Calculated properties

Zn4RuMn (space group Immm); MACE-MPA-0 (machine-learned potential) (remark: not the ground state); K_0 129 GPa
MoCoIrGe (space group F-43m); GGA-PBEsol; K_0 272 GPa
GaV2C MAX phase; GGA-PBEsol; K_0 190 GPa
Au2AlGaSSe3 (space group P1); GGA-PBEsol; K_0 30 GPa